Computed values

According to rev-vdW-DF2, BBB on Si-terminated TaSi$_2$(10$\bar{1}$2) (remark: this method missed its lab check; the surface itself rearranges) has a reaction energy of formation from gaseous BH$_3$ and gaseous H$_2$ of -2.53 eV.

At the r²SCAN with HSE06 band edges level, Mo on Al's site in Al7BN8 in Cm (an ordered alloy, on the 4b site with 4 N neighbours at a mean 1.90 Å) shows an upper limit of the stable charge-state range of 3 e and a minimum stable charge state of -2 e.